First-principles data

compound	symmetry	functional	Drude plasma energy ħΩ_p [eV]	RMS Fermi velocity [×10⁵ m/s]	ρ_0 × λ [×10⁻¹⁶ Ω m²]	minimum plasma frequency [eV]	maximum plasma frequency [eV]	figure of merit ρλ along the optimal transport axis [×10⁻¹⁶ Ω m²]
RhTi5Zn4	P4/mmm, No. 123	DFT-r2SCAN	2.50	2.63	22.1	1.40	2.89	17.0